Crystal & Space group & Case & Theory & Remark & Result \\
\hline
IGZO & P2/m, No. 10 & complex formed by a vacancy on the Ga sublattice and a vacancy on the O sublattice ($\mathrm{V_{Ga}}$–$\mathrm{V_{O}}$), ordered cation arrangement, O site bonded to 2 Ga and 2 Zn at 1.99 Å on average, net magnetization 2 μB (q = +1), 1 μB (q = 0) & HSE06 + one-dimensional multiphonon theory & one charge is never the lowest (negative U); the carrier changes its orbital on the way; from an extrapolated curve; other routes probably dominate; depends on where the coupling is taken; such values missed their lab check badly, and real capture can be far faster & σ$_n$ (direct multiphonon, 300 K, q = +1) 3.1e-17 cm²; σ$_n$ (direct multiphonon, 150 K, q = +1) 9.4e-18 cm²; σ$_n$ (direct multiphonon, 450 K, q = +1) 7.4e-17 cm²; C$_n$ (300 K, direct multiphonon capture, defect charge q = +1 before capture) 7.2e-10 cm³/s; E$_σ$ for electron capture near 300 K, initial charge state q = +1 0.06 eV \\
α-germanium & - & substitutional Mo ($\mathrm{Mo_{Ge}}$), spin state with total moment 2 μB for defect charge 0 and 1 μB for defect charge -1 & DD-r2SCAN + one-dimensional multiphonon theory with HSE06 coupling & the spin is unsure; one charge would lose its carrier to a band; other routes probably dominate; such values missed their lab check badly, and real capture can be far faster & σ$_n$ (direct multiphonon, 300 K, q = 0) 3.1e-20 cm² \\
wurtzite zinc oxide & - & complex formed by a vacancy on the O sublattice and H in an interstitial position ($\mathrm{V_{O}}$–$\mathrm{H_{i}}$), net spin moment: 1 μB for charge +2, 0 μB for charge +1, metastable defect configuration for charge +1 & r2SCAN + one-dimensional multiphonon theory with HSE06 coupling & one charge is never the lowest (negative U); the pair isn't bound at some charges; one charge would lose its carrier to a band; near or past the s-wave limit, so it only shows fast capture; such values missed their lab check badly, and real capture can be far faster & σ$_n$ (direct multiphonon, 300 K, q = +2) 2.5e-12 cm² \\
monoclinic zirconia & P2$_1$/c, No. 14 & vacancy on the O sublattice ($\mathrm{V_{O}}$), O site with 4 Zr ligands, mean bond length 2.21 Å, net spin moment 1 μB when the charge is +1 and 0 μB when it is 0, metastable geometry at charge +1 & HISS + one-dimensional multiphonon theory with HSE06 coupling & other routes probably dominate; near or past the s-wave limit, so it only shows fast capture; such values missed their lab check badly, and real capture can be far faster & σ$_n$ (direct multiphonon, 300 K, q = +1) 9.2e-16 cm² \\
4H-SiC & P63mc & C on Si's site next to interstitial H, on the quasi-cubic site of Si, net spin 1 μB at charge 0 and 0 μB at charge -1 & HISS + one-dimensional multiphonon theory with HSE06 coupling & other routes probably dominate; depends on where the coupling is taken; such values missed their lab check badly, and real capture can be far faster & hole capture cross section by direct multiphonon emission at 300 K for the defect in charge state -1 1.1e-23 cm² \\
low quartz (silica) & - & complex formed by a B substitutional on Si and a vacancy on the O sublattice ($\mathrm{B_{Si}}$–$\mathrm{V_{O}}$), spin state with total moment 1 μB for defect charge 0 and 0 μB for defect charge -1 & HISS + one-dimensional multiphonon theory with HSE06 coupling & the pair isn't bound at some charges; one vibration describes it poorly; near or past the s-wave limit, so it only shows fast capture; depends on where the coupling is taken; such values missed their lab check badly, and real capture can be far faster & σ$_n$ (direct multiphonon, 300 K, q = 0) 2.9e-15 cm² \\
cubic indium oxide & - & S substitutional on O ($\mathrm{S_{O}}$), spin state with total moment 1 μB for defect charge +1 and 0 μB for defect charge 0 & r2SCAN + one-dimensional multiphonon theory with HSE06 coupling & one charge is never the lowest (negative U); other routes probably dominate; such values missed their lab check badly, and real capture can be far faster & σ$_n$ (direct multiphonon, 300 K, q = +1) 5.7e-15 cm² \\
monoclinic hafnium oxide & - & Os substitutional on Hf ($\mathrm{Os_{Hf}}$), spin state with total moment 1 μB for defect charge +3 and 2 μB for defect charge +2 & HSE06 + one-dimensional multiphonon theory & the host also self-traps holes; the repulsion is overstated; such values missed their lab check badly, and real capture can be far faster & hole capture cross section by direct multiphonon emission at 300 K for the defect in charge state +2 1.3e-23 cm²; hole capture cross section by direct multiphonon emission at 450 K for the defect in charge state +2 7.6e-23 cm²; direct multiphonon rate coefficient for hole capture at T = 300 K into the defect with initial charge q = +2 8.3e-17 cm³/s; E$_a$(σ$_p$) near 300 K, q = +2 before capture 0.13 eV \\
ZB gallium arsenide & - & As-on-Ga antisite ($\mathrm{As_{Ga}}$), spin state with total moment 0 μB for defect charge +2 and 1 μB for defect charge +1 & HSE06 + one-dimensional multiphonon theory & other routes probably dominate; depends on where the coupling is taken; such values missed their lab check badly, and real capture can be far faster & hole capture cross section by direct multiphonon emission at 300 K for the defect in charge state +1 4.6e-20 cm²; hole capture cross section by direct multiphonon emission at 150 K for the defect in charge state +1 1.8e-21 cm²; hole capture cross section by direct multiphonon emission at 450 K for the defect in charge state +1 2.7e-19 cm²; direct multiphonon rate coefficient for hole capture at T = 300 K into the defect with initial charge q = +1 7.1e-13 cm³/s; E$_a$(σ$_p$) near 300 K, q = +1 before capture 0.12 eV \\
corundum (alumina) & - & P substitutional on Al ($\mathrm{P_{Al}}$), spin state with total moment 0 μB for defect charge +2 and 1 μB for defect charge +1 & DD-r2SCAN + one-dimensional multiphonon theory with HSE06 coupling & one charge is never the lowest (negative U); the carrier changes its orbital on the way; from an extrapolated curve; near or past the s-wave limit, so it only shows fast capture; such values missed their lab check badly, and real capture can be far faster & σ$_n$ (direct multiphonon, 300 K, q = +2) 7.9e-13 cm² \\
hexagonal lanthanum oxide & P$\bar{3}$m1, No. 164 & Zn substitutional on La ($\mathrm{Zn_{La}}$), spin state with total moment 1 μB for defect charge 0 and 0 μB for defect charge -1 & r2SCAN + one-dimensional multiphonon theory with HSE06 coupling & the same atoms are lower as another defect; the host also self-traps holes; from an extrapolated curve; near or past the s-wave limit, so it only shows fast capture; such values missed their lab check badly, and real capture can be far faster & hole capture cross section by direct multiphonon emission at 300 K for the defect in charge state -1 7.7e-16 cm² \\
diamond cubic silicon & - & complex formed by substitutional As and substitutional C ($\mathrm{As_{Si}}$–$\mathrm{C_{Si}}$), spin state with total moment 1 μB for defect charge 0 and 0 μB for defect charge -1 & HISS + one-dimensional multiphonon theory with HSE06 coupling & the pair isn't bound at some charges; such values missed their lab check badly, and real capture can be far faster & σ$_n$ (direct multiphonon, 300 K, q = 0) 1.2e-14 cm² \\
β-silicon nitride & - & Se substitutional on N ($\mathrm{Se_{N}}$), N site with 3 Si ligands, mean bond length 1.73 Å, net spin moment 1 μB when the charge is 0 and 0 μB when it is -1 & HSE06 + one-dimensional multiphonon theory & one charge is never the lowest (negative U); such values missed their lab check badly, and real capture can be far faster & σ$_n$ (direct multiphonon, 300 K, q = 0) 1.6e-16 cm²; σ$_n$ (direct multiphonon, 150 K, q = 0) 1.3e-16 cm²; σ$_n$ (direct multiphonon, 450 K, q = 0) 2.2e-16 cm²; C$_n$ (300 K, direct multiphonon capture, defect charge q = 0 before capture) 2.2e-09 cm³/s; E$_σ$ for electron capture near 300 K, initial charge state q = 0 0.02 eV \\
wurtzite aluminum nitride & P6$_3$mc, No. 186 & complex formed by an Y substitutional on Al and a vacancy on the Al sublattice ($\mathrm{Y_{Al}}$–$\mathrm{V_{Al}}$), net spin moment: 2 μB for charge -1, 1 μB for charge -2, metastable defect configuration for charge -1 & DD-r2SCAN + one-dimensional multiphonon theory with HSE06 coupling & the carrier changes its orbital on the way; from an extrapolated curve; other routes probably dominate; such values missed their lab check badly, and real capture can be far faster & hole capture cross section by direct multiphonon emission at 300 K for the defect in charge state -2 6.8e-22 cm² \\
beta-gallium oxide & C2/m, No. 12 & As substitutional on O ($\mathrm{As_{O}}$), O site with 3 Ga ligands, mean bond length 1.91 Å, net spin moment 1 μB when the charge is +2 and 0 μB when it is +1, metastable geometry at charge +1 & HSE06 + one-dimensional multiphonon theory & one charge is never the lowest (negative U); other routes probably dominate; depends on where the coupling is taken; such values missed their lab check badly, and real capture can be far faster & σ$_n$ (direct multiphonon, 300 K, q = +2) 1.2e-16 cm²; σ$_n$ (direct multiphonon, 150 K, q = +2) 6.5e-17 cm²; σ$_n$ (direct multiphonon, 450 K, q = +2) 2.1e-16 cm²; C$_n$ (300 K, direct multiphonon capture, defect charge q = +2 before capture) 2.6e-09 cm³/s; E$_σ$ for electron capture near 300 K, initial charge state q = +2 0.04 eV \\
alpha-gallium nitride & - & complex formed by a Sc substitutional on Ga and a vacancy on the Ga sublattice ($\mathrm{Sc_{Ga}}$–$\mathrm{V_{Ga}}$), spin state with total moment 2 μB for defect charge -1 and 1 μB for defect charge -2 & HSE06 + one-dimensional multiphonon theory & the carrier changes its orbital on the way; from an extrapolated curve; other routes probably dominate; such values missed their lab check badly, and real capture can be far faster & hole capture cross section by direct multiphonon emission at 300 K for the defect in charge state -2 9.7e-20 cm²; hole capture cross section by direct multiphonon emission at 150 K for the defect in charge state -2 3.4e-20 cm²; hole capture cross section by direct multiphonon emission at 450 K for the defect in charge state -2 4.6e-19 cm²; direct multiphonon rate coefficient for hole capture at T = 300 K into the defect with initial charge q = -2 9.7e-13 cm³/s; E$_a$(σ$_p$) near 300 K, q = -2 before capture 0.08 eV \\